Computed values

- TiRh2Al5 (Cm, no. 8): AM05 (remark: doubtful: it includes the strain energy of another functional's geometry) formation energy -0.51 eV per atom
- Mg3ZnV2O8 (R-3m, no. 166), uniaxial strain ∥ [0001]: +2.4%, transverse dimensions constant: hybrid DFT (HSE06) magnetic moment 0.14 μ_B/atom
- GeC (P63/mmc, no. 194), uniaxial strain ε = -1.2% along [0001]: rev-vdW-DF2 volume per atom 15.9 Å³/atom
- V3Ni4 (I4/mmm, no. 139): MACE-MPA-0 (machine-learned potential) Hill-averaged shear modulus G_H 36.79 GPa, Hill-averaged Young's modulus 103.5 GPa, elastic constant C11 206.0 GPa, elastic constant C12 205.0 GPa, elastic constant C13 145.5 GPa, elastic constant C33 274.9 GPa
- bilayer nickelate La3Ni2O6, -1.2% (001) biaxial strain: PBEsol+DMFT largest paramagnetic-state d-shell local moment at long times 0.488 Bohr magnetons, largest instantaneous d-shell magnetic moment 1.099 Bohr magnetons, effective mass enhancement 2.612
- PbN3Br (P21/m, no. 11), same cell size and shape as PbN3Cl: GW (G0W0 from r2SCAN) strong-absorption onset (α = 10 μm⁻¹) 4.457 eV, optical reflectivity at a wavelength of 589 nm 16.90 %, 589 nm refractive index 2.396, extinction coefficient at 589 nm 0.000, 193 nm refractive index 2.270, extinction coefficient at 193 nm 1.728
- anti-Ruddlesden–Popper Ca4Bi2O: DFT (r2SCAN) formation energy -1.74 eV per atom
- W3MoO12 (I4mm, no. 107), uniaxial strain ε = -1.2% along [100]: GW (G0W0 from r2SCAN) (remark: doubtful) extinction coefficient at 589 nm 0.054
- Zn8Ag (I4/mmm, no. 139): DFT (PBEsol) DOS near E_F (about ±0.2 eV) 0.347 states/eV per atom
- NaCl-type GaAs: DFT (r2SCAN) formation energy -0.04 eV per atom [observed: GaAs (zincblende, F-43m): formation enthalpy -74 kJ/mol, or -0.383 eV/atom]
- TaPd (P4/nmm, no. 129), uniaxial strain ε = -1% along [100]: PET-OMat-S (machine-learned potential) E_strained − E_unstrained 0.085 meV/atom, applied uniaxial stress (σ > 0 for tension) -0.207 GPa
- Fe3Ni (R-3m, no. 166): MS0 DOS near E_F (about ±0.2 eV) 0.606 states/eV per atom, average v_F 4.593 10⁵ m/s, electron spin polarization in an energy window around E_F -48.24 %, maximum local spin moment 2.668 Bohr magnetons
- AgCuCoSn (Pmmm), +3% shear strain between [010] and [100]: optB88-vdW DOS near E_F (about ±0.2 eV) 0.729 states/eV per atom, average v_F 3.305 10⁵ m/s, E_strained − E_unstrained 3.526 meV/atom, shear stress τ 2.390 GPa
- WC (P213): BEEF-vdW calculated band gap 0.00 eV [observed: WC (P-6m2): band gap 0 eV (a metal, no gap)]
- HfNbVTe6 (P3m1, no. 156): hybrid DFT (HSE06) magnetic moment 0.24 μ_B/atom
- Al7Sb5As2 (R3m), at 3 GPa: DFT (PBEsol) calculated direct band gap 0.535 eV
- Y6WS12 (R-3), -2.4% biaxial strain in the (0001) plane: DFT (r2SCAN) directionally averaged hole effective mass (harmonic mean) 0.645 mₑ, E_strained − E_unstrained 11.33 meV/atom, direction-averaged in-plane stress σ_ip (positive for tension) -3.239 GPa
- TaW3S8 (P-6m2, no. 187): DFT-LDA (remark: doubtful: it includes the strain energy of another functional's geometry) formation energy -1.07 eV per atom
- HfMoSi3C5 (P3m1, no. 156): PET-MAD-S 1.6 (machine-learned potential) volume per atom 11.9 Å³/atom
- SiS (Cmc21, no. 36), uniaxial strain ε = +1.5% along [100]: r2SCAN+D3(BJ) E_strained − E_unstrained 2.586 meV/atom, applied uniaxial stress (σ > 0 for tension) 2.501 GPa
- Sn2CdS3 (I4/mmm, no. 139), I4mm configuration: hybrid DFT (HSE06) DOS near E_F (about ±0.4 eV) 0.035 states/eV per atom
- CaNbS3 (Pm-3m): PET-MAD-S 1.6 (machine-learned potential) volume per atom 22.4 Å³/atom
- Au5Cd4 (I4/mmm, no. 139): DFT (r2SCAN) DOS near E_F (about ±0.2 eV) 0.283 states/eV per atom
- ZrPo (P63/mmc, no. 194): DFT (r2SCAN) mass per unit volume 9.402 g cm⁻³, mean distance to the closest neighbouring atom 3.047 Å, a-axis length 3.812 Å, unit-cell edge length c 8.428 Å, average distance from the Zr site to its 6 nearest neighbors 3.047 Å [observed: a = 4.031, c = 6.907 Å (NiAs type, 298 K)]